At the HSE06 hybrid DFT level, interstitial H near the interface of SiO2 on Si(111) (0.1 Å into the amorphous SiO2 from interface 2, bonded to 2 Si at charge +1, bonded to 1 Si at charge -1) (remark: one site in one model; a metastable level; this method missed its lab check) shows an energy of the +1/0 charge transition level above the valence-band maximum of silicon of 0.94 eV, a trap level depth Ec − Et for the +1/0 transition, relative to Ec of silicon of 0.19 eV, a +1/0 CTL referenced to the VBM of amorphous SiO₂ of 4.58 eV, a conduction band minimum of amorphous SiO₂ minus the (+1/0) charge transition level of 2.89 eV, an energy of the 0/-1 charge transition level above the valence-band maximum of silicon of 0.86 eV and a trap level depth Ec − Et for the 0/-1 transition, relative to Ec of silicon of 0.26 eV.